Computed values

reaction SiH2I2* → SiHI2* + H* on Si-terminated IrSi(011) (axes b < a < c) precovered with 2.5 CH2CHCH2 per nm², supercell area of 1.57 nm² by harmonic transition-state theory on RPBE//rev-vdW-DF2 → decadic logarithm of the reactive sticking coefficient at 300 °C in the absence of blocking by the layer -14.8
[Te(C4H2O6)(OH)4]2− in water, octahedral, singlet, ligand bound by 2 alcohol O; ligand, in any protonation state: L-tartrate by B3LYP-D4/C-PCM with no outer waters → O–H bond length for the most positively charged H 0.975 Å, zero-point energy (ZPE) 323.5 kJ mol⁻¹, tellurium coordination number (CN) 6
O vacancy near the amorphous La2O3/amorphous HfO2 interface, 4-coordinated site (all La) in amorphous La2O3, 2.3 Å away from interface 1 by TASK (remark: one site in one model; shallow levels aren't counted; includes a wider rearrangement of the stack; a lower structure may be missing) → stable charge state at the VBM of amorphous La2O3 2 e, thermodynamically stable charge state for EF at the a-La2O3 CBM -2 e
Cu_6 cluster on the bare buckled-dimer Ge(100) surface in its p(2×2) cell, lowest-energy isomer identified, without surface reaction by GGA-PBEsol (remark: the same calculation in r2SCAN+rVV10 missed its lab check; an atom lies within the surface; includes the cost of raising sunken adatoms to the surface; rests on an intact structure that is metastable against reacting with the surface) → energy per atom to break the cluster up completely into isolated adatoms on the surface -0.17 eV
Rh (Fm-3m), Mn-O pair (Mn on Rh's site and interstitial O), 108-site supercell, 4.19 Å apart, sharing 1 host neighbour, O beside 4 Rh by PBEsol on rescaled r2SCAN geometries (remark: not checked against measurements) → pair binding energy (positive when binding is favorable) 0.100 eV
NbN (niobium nitride) (#187), Ti dissolved, Δμi ≤ 0 and vacancy E_f ≥ 0 as the only bounds on the rich limits, no limits from other compounds by RPBE on r2SCAN geometries (remark: the same calculation in r2SCAN missed its lab check) → equilibrium activation energy for diffusion by the Nb vacancy mechanism, relative to its most stable site (Nb-rich limit) 5.71 eV, equilibrium activation energy for diffusion by the Nb vacancy mechanism, relative to its most stable site (N-rich limit) 3.80 eV
supported Nb_5 cluster on bare θ-TaN(0001), Ta-terminated, lowest-energy isomer identified, without surface reaction by RPBE (remark: the same calculation in r2SCAN+rVV10 missed its lab check) → energy per atom to break the cluster up completely into isolated adatoms on the surface 0.50 eV, detachment energy of one atom to an isolated adatom 0.47 eV, ΔE per atom relative to bulk metal 0.28 eV, Eb/n relative to isolated gas-phase atoms (positive = bound) 6.10 eV, ΔE of fission into supported clusters of size 3 and 2 0.34 eV
fluorine-terminated m-HfO2(-111) with a F surface density of 18.3 nm⁻², ligand transfer F* + Htfac → tfac* + HF (tfac = trifluoroacetylacetonate), which hands tfac to a top Hf atom (originally bonded to 5 F and 3 O), 1.31 nm² supercell by r2SCAN+rVV10 (remark: the starting site has a lower form; the surface is metastable, as it has a lower form) → new oxygen–hafnium bond length in the product 2.05 Å
zinc-blende GaAs (F-43m), Pd on Ga's site, charge -1, spin 1, about C3v symmetry, nucleus: Pd with 4 As at 2.44 to 2.46 Å, part of the defect and with the most spin by r2SCAN on HSE06 geometries (remark: transition-metal guests' couplings missed their lab check; the ground state is unsure; sensitive to the k-mesh; the orbital term is left out, and may be large) → ¹⁰⁵Pd isotropic hyperfine parameter a 32.8 MHz, anisotropic hyperfine parameter b for ¹⁰⁵Pd (A∥ = a + 2b) 9.49 MHz
the product complex of the gas-phase ligand exchange Ga(CH3)3 + Al(N(CH3)2)3 → Ga(N(CH3)2)(CH3)2 + Al(N(CH3)2)2(CH3), singlet by ωB97X-D3(BJ) → r_Ga–C (bond cleaved in the reaction) 3.90 Å, Mayer bond order of the Ga–C bond broken in the reaction 0.00, r_Al–N (bond cleaved in the reaction) 1.96 Å, Mayer bond order of the Al–N bond broken in the reaction 0.63, distance between the Ga and N atoms that become bonded in the reaction 2.03 Å, Mayer bond order of the new Ga–N bond made by the reaction 0.58
ordered Hf0.5Zr0.5O2 (#7), Co on the Hf site, polar orthorhombic phase, Hf and Zr in alternate (001) planes, charge -3, spin 1, about C1 symmetry, nucleus: O with 1 Zr at 2.01 Å, 1 Hf at 2.04 Å and 1 Co at 2.07 Å, 2.07 Å from the atom with the most spin by r2SCAN on HSE06 geometries → ¹⁷O quadrupole coupling constant -1.71 MHz, net spin within the atom's Voronoi cell 0.015 electrons
aqueous cleavage of the Si-O bond of Si(OH)3-OSO2OH (a cluster model of SiO2 in sulfuric acid) by H3PO4 with H3O⁺, 1 M pre-complexed etchant, +3 explicit H2O, associative route by PBE0-D3(BJ)/SMD//B3LYP-D4 (remark: this method missed its lab check) → Gibbs energy change ΔG for forming the prereaction complex from the separated reactants at 25 °C -22.4 kJ mol⁻¹, activation free energy ΔG‡ from the isolated reactants to TS1 at 25 °C (H transfer with formation of the Si-O bond) 25.6 kJ mol⁻¹, Gibbs free energy of the first intermediate (adduct) relative to the separated reactants at 25 °C 15.7 kJ mol⁻¹, G_rel of the 2nd TS (H transfer, 25 °C, reference: reactants at infinite separation) 9.1 kJ mol⁻¹, Gibbs free energy of the second intermediate (adduct) relative to the separated reactants at 25 °C 4.1 kJ mol⁻¹, Gibbs free energy of TS3 (Si-O bond cleavage) relative to the separated reactants at 25 °C 7.1 kJ mol⁻¹